Calculated properties

ScVB4 [P6/mmm]; DFT (PBEsol); formation energy: -0.89 eV per atom
CoCuPtTi [F$\bar{4}$3m, #216]; DFT-LDA (remark: doubtful: it includes the strain energy of another functional's geometry); formation energy: -0.45 eV per atom
AlHfIrOs [F$\bar{4}$3m, #216]; DFT (PBEsol); formation energy: -0.82 eV per atom
HfOTi [P3m1, #156]; r2SCAN+rVV10; formation energy: -1.93 eV per atom
CdPRb [P6$_3$/mmc, #194]; GAM; formation energy: -0.14 eV per atom
GaNb$_6$Rh [Pm$\bar{3}$, #200]; DFT (PBEsol); formation energy: -0.27 eV per atom
Au$_4$HfMn [P4/mmm, #123]; rSCAN (remark: doubtful: it includes the strain energy of another functional's geometry); formation energy: -0.45 eV per atom
Cd$_2$HgSeTe$_2$ [Cm, #8]; DFT (r2SCAN); formation energy: -0.49 eV per atom